With r²SCAN, we obtain for Sc4In5Ga2 [P2/m] a d_NN(Ga–Ga) of 2.58 angstrom, an In–Ga nearest-neighbor distance of 2.86 angstrom, a Sc–Ga nearest-neighbor distance of 2.87 angstrom and a d_NN(In–In) of 2.99 angstrom.

Calculations on Ni3OF5 [Amm2] with r2SCAN+U yield a Ni–O nearest-neighbor distance of 1.91 angstrom and a Ni–F nearest-neighbor distance of 1.98 angstrom.

With r²SCAN, we obtain for Ni2PdPt5 [P1] a Ni–Pt nearest-neighbor distance of 2.65 angstrom, a Pd–Pt nearest-neighbor distance of 2.71 angstrom and a d_NN(Pt–Pt) of 2.71 angstrom.

Calculations on BiMnO4 [I41/a] with r2SCAN+U yield a Mn–O nearest-neighbor distance of 1.70 angstrom and a Bi–O nearest-neighbor distance of 2.40 angstrom.

Calculations on SrMgZnGa2 [I-4m2] with r²SCAN yield a d_NN(Ga–Ga) of 2.52 angstrom, a Mg–Ga nearest-neighbor distance of 2.70 angstrom, a Zn–Ga nearest-neighbor distance of 2.70 angstrom and a Sr–Ga nearest-neighbor distance of 3.36 angstrom.

Calculations on CsCu3O2 [P-3m1] with r²SCAN yield a Cu–O nearest-neighbor distance of 1.83 angstrom and a Cs–O nearest-neighbor distance of 3.40 angstrom.

With r²SCAN, we obtain for Co2NiSi [I-4m2] a d_NN(Co–Co) of 2.43 angstrom, a Co–Ni nearest-neighbor distance of 2.43 angstrom and a Co–Si nearest-neighbor distance of 2.43 angstrom.

With r²SCAN, we obtain for KCaBeF5 [C2/c] a Be–F nearest-neighbor distance of 1.57 angstrom, a Ca–F nearest-neighbor distance of 2.14 angstrom and a K–F nearest-neighbor distance of 2.45 angstrom.

Calculations on Cs2AgU3S8 [Cm] with r2SCAN+rVV10 yield an Ag–S nearest-neighbor distance of 2.58 angstrom, a U–S nearest-neighbor distance of 2.64 angstrom and a Cs–S nearest-neighbor distance of 3.43 angstrom.

With r²SCAN, we obtain for CrMnCoGe [F-43m] a Cr–Co nearest-neighbor distance of 2.51 angstrom, a Cr–Mn nearest-neighbor distance of 2.51 angstrom and a Mn–Ge nearest-neighbor distance of 2.51 angstrom.

With r2SCAN+rVV10, we obtain for Ba2Ag2Te3 [C2/m] an Ag–Te nearest-neighbor distance of 2.87 angstrom and a Ba–Te nearest-neighbor distance of 3.40 angstrom.

Calculations on W2Al5 [P4/mbm] with r²SCAN yield a d_NN(Al–Al) of 2.68 angstrom and a W–Al nearest-neighbor distance of 2.69 angstrom.

With r²SCAN, we obtain for Ni3S [C2/m] a Ni–S nearest-neighbor distance of 2.18 angstrom.

With r²SCAN, we obtain for Cu2SBr2 [C2/m] a d_NN(S–S) of 2.02 angstrom, a Cu–S nearest-neighbor distance of 2.17 angstrom and a Cu–Br nearest-neighbor distance of 2.42 angstrom.

Calculations on FrCuAmS3 [Cmcm] with r2SCAN+rVV10 yield a Cu–S nearest-neighbor distance of 2.27 angstrom, an Am–S nearest-neighbor distance of 2.69 angstrom and a Fr–S nearest-neighbor distance of 3.56 angstrom.

With r²SCAN, we obtain for Y12Fe6Sn [Im-3] a d_NN(Fe–Fe) of 2.18 angstrom, an Y–Fe nearest-neighbor distance of 2.77 angstrom and an Y–Sn nearest-neighbor distance of 3.49 angstrom.

Calculations on Ca2CrNi3P4 [P-4m2] with r²SCAN yield a Ni–P nearest-neighbor distance of 2.25 angstrom, a Cr–P nearest-neighbor distance of 2.39 angstrom and a Ca–P nearest-neighbor distance of 3.00 angstrom.

With r2SCAN+rVV10, we obtain for C7H6N2O5 [Cc] a C–H nearest-neighbor distance of 1.08 angstrom, an O–N nearest-neighbor distance of 1.22 angstrom, a C–O nearest-neighbor distance of 1.33 angstrom and a d_NN(C–C) of 1.38 angstrom.

Calculations on IrAu2Zn8 [Immm] with r²SCAN yield an Ir–Zn nearest-neighbor distance of 2.60 angstrom, a d_NN(Zn–Zn) of 2.62 angstrom and an Au–Zn nearest-neighbor distance of 2.65 angstrom.

Calculations on CrPSeS3 [C2/m] with r2SCAN+rVV10 yield a P–S nearest-neighbor distance of 2.03 angstrom, a P–Se nearest-neighbor distance of 2.24 angstrom and a Cr–S nearest-neighbor distance of 2.40 angstrom.

Calculations on YScCr2B8 [Pmc21] with r²SCAN yield a d_NN(B–B) of 1.71 angstrom, a Cr–B nearest-neighbor distance of 2.24 angstrom, a Sc–B nearest-neighbor distance of 2.55 angstrom and an Y–B nearest-neighbor distance of 2.59 angstrom.

With r²SCAN, we obtain for InNbO4 [Cmmm] a Nb–O nearest-neighbor distance of 1.95 angstrom and an In–O nearest-neighbor distance of 2.12 angstrom.

With r²SCAN, we obtain for Ta3Nb2Mo2 [R-3m] a Ta–Mo nearest-neighbor distance of 2.72 angstrom and a Nb–Mo nearest-neighbor distance of 2.75 angstrom.

Calculations on Lu3Ir3Ga8 [Immm] with r²SCAN yield a d_NN(Ga–Ga) of 2.49 angstrom, an Ir–Ga nearest-neighbor distance of 2.54 angstrom, a Lu–Ir nearest-neighbor distance of 2.90 angstrom and a Lu–Ga nearest-neighbor distance of 2.98 angstrom.